Ti4C3N (space group Pm-3m), -0.8% biaxial strain in the (001) plane
functional: DFT-PBE
density of states within about 0.2 eV of the Fermi level: 0.217 states/eV per atom

Sn2SSe, sheet
functional: PBE0@PBE
calculated band gap: 1.89 eV